{"compound": "InGa6As7", "space_group": "I-4m2", "method": "GGA-PBEsol", "elastic constant C33 [GPa]": 104.5, "elastic constant C44 [GPa]": 50.13, "Poisson's ratio (Hill average)": 0.252, "Vickers hardness (empirical estimate) [GPa]": 6.004, "longitudinal speed of sound in a polycrystal [km/s]": 4.727, "transverse speed of sound in a polycrystal [km/s]": 2.724}
{"compound": "Co4PtAl5", "space_group": "P4/mmm", "method": "GGA-PBEsol", "elastic constant C33 [GPa]": 272.8, "elastic constant C44 [GPa]": 126.8, "Poisson's ratio (Hill average)": 0.264, "longitudinal speed of sound in a polycrystal [km/s]": 6.585, "transverse speed of sound in a polycrystal [km/s]": 3.731, "elastic Debye temperature [K]": 541.5}
{"compound": "Ba2SbBr", "space_group": "P4/mmm", "method": "GGA-PBEsol", "elastic constant C33 [GPa]": 90.40, "elastic constant C44 [GPa]": 9.31, "Poisson's ratio (Hill average)": 0.263, "longitudinal speed of sound in a polycrystal [km/s]": 3.157, "transverse speed of sound in a polycrystal [km/s]": 1.792, "elastic Debye temperature [K]": 173.9}
{"compound": "RbK3S2", "space_group": "P-4m2", "method": "GAM", "elastic constant C33 [GPa]": 33.13, "elastic constant C44 [GPa]": 7.41, "Poisson's ratio (Hill average)": 0.285, "longitudinal speed of sound in a polycrystal [km/s]": 3.820, "transverse speed of sound in a polycrystal [km/s]": 2.096, "elastic Debye temperature [K]": 210.1}
{"compound": "BaLaIr2Ge2", "space_group": "P4mm", "method": "HSE06 hybrid DFT", "remark": "doubtful: it relaxed to a cell whose proportions differ from the given one's by over 8%", "elastic constant C33 [GPa]": 14.84, "elastic constant C44 [GPa]": 19.88, "Poisson's ratio (Hill average)": 0.151, "longitudinal speed of sound in a polycrystal [km/s]": 2.857, "transverse speed of sound in a polycrystal [km/s]": 1.832, "elastic Debye temperature [K]": 203.6}
{"compound": "Ba3Sn2PbO9", "space_group": "P-3m1", "method": "GGA-PBEsol", "elastic constant C33 [GPa]": 243.2, "elastic constant C44 [GPa]": 88.62, "highest zone-centre vibration of the computed cell [cm⁻¹]": 725.2, "Poisson's ratio (Hill average)": 0.244, "longitudinal speed of sound in a polycrystal [km/s]": 5.739, "transverse speed of sound in a polycrystal [km/s]": 3.340}
{"compound": "NbFeNiSi2", "space_group": "I-4m2", "method": "HSE06 hybrid DFT", "elastic constant C33 [GPa]": 389.7, "elastic constant C44 [GPa]": 102.1, "Poisson's ratio (Hill average)": 0.278, "longitudinal speed of sound in a polycrystal [km/s]": 7.375, "transverse speed of sound in a polycrystal [km/s]": 4.091, "elastic Debye temperature [K]": 583.3}
{"compound": "SrTa2S6", "space_group": "P-31m", "method": "GGA-PBEsol", "elastic constant C33 [GPa]": 35.32, "elastic constant C44 [GPa]": 16.17, "highest zone-centre vibration of the computed cell [cm⁻¹]": 384.2, "Poisson's ratio (Hill average)": 0.363, "longitudinal speed of sound in a polycrystal [km/s]": 3.545, "transverse speed of sound in a polycrystal [km/s]": 1.646}